Compound  Case  Method  Remark  Quadrupole coupling C_Q of ¹⁷O [MHz]
amorphous form of InGaZnO₄  O atom (bonded to 1 In, 1 Ga and 2 Zn; to 1 In, 1 Ga and 1 Zn without the defect; 3.71 Å from the defect) at an O vacancy holding one H (charge +1; as H on metal; the missing O was bonded to 1 Ga and 2 Zn; nearest metals Zn at 1.8 Å, Zn at 2.6 Å, Ga at 3.5 Å, Zn at 3.6 Å and Zn at 3.6 Å)  HSE06 on r2SCAN geometries  such values missed their lab check; a learned potential made the glass; includes a lasting rearrangement of the glass  3.29